First-principles data

At the r²SCAN's bands fitted to HSE06's (with spin-orbit coupling) level, monoclinic Cd2ZnAsI3 (Pm) shows a SOC-included HSE06 gap of the input bands of 1.82 eV.

At the r²SCAN's bands fitted to HSE06's (with spin-orbit coupling) level, Cu2SiTe3 (Cc) (temperature: 900, bands: hse06, carriers: electrons, doping: 19) shows a SOC-included HSE06 gap of the input bands of 0.83 eV.

According to r²SCAN's bands fitted to HSE06's (with spin-orbit coupling), tetragonal Mg5Bi2Sb8 (I4122) (temperature: 900, bands: hse06, carriers: electrons, doping: 19) has a SOC-included HSE06 gap of the input bands of 1.05 eV.

According to r²SCAN's bands fitted to HSE06's (with spin-orbit coupling), orthorhombic Y3AlPo6 (Cmc21) (temperature: 900, bands: hse06, carriers: holes, doping: 19) has a SOC-included HSE06 gap of the input bands of 0.80 eV.

According to r²SCAN's bands fitted to HSE06's (with spin-orbit coupling), tetragonal RbTlIn2Se4 (I422) (temperature: 600, bands: hse06, carriers: electrons, doping: 19) has a SOC-included HSE06 gap of the input bands of 2.68 eV.

According to r²SCAN's bands fitted to HSE06's (with spin-orbit coupling), scheelite-type PbWO4 (temperature: 900, bands: hse06, carriers: electrons, doping: 19) has a SOC-included HSE06 gap of the input bands of 4.15 eV.

At the r²SCAN's bands fitted to HSE06's (with spin-orbit coupling) level, tetragonal Hg2CdZnTe4 (I-42m) (temperature: 600, bands: hse06, carriers: holes, doping: 19) shows a SOC-included HSE06 gap of the input bands of 0.58 eV.

According to r²SCAN's bands fitted to HSE06's (with spin-orbit coupling), monoclinic Zn2WO4 (C2/c) has a SOC-included HSE06 gap of the input bands of 1.83 eV.

At the r²SCAN's bands fitted to HSE06's (with spin-orbit coupling) level, tetragonal ZnSiSb2 (I-42d) (temperature: 300, bands: hse06, carriers: electrons, doping: 19) shows a SOC-included HSE06 gap of the input bands of 0.99 eV.

According to r²SCAN's bands fitted to HSE06's (with spin-orbit coupling), Tl2PbS2 (R-3m) (temperature: 900, bands: hse06, carriers: holes, doping: 19) has a SOC-included HSE06 gap of the input bands of 0.26 eV.

At the r²SCAN's bands fitted to HSE06's (with spin-orbit coupling) level, monoclinic Rb2InAlSn4 (P21) (temperature: 900, bands: hse06, carriers: electrons, doping: 19) shows a SOC-included HSE06 gap of the input bands of 0.65 eV.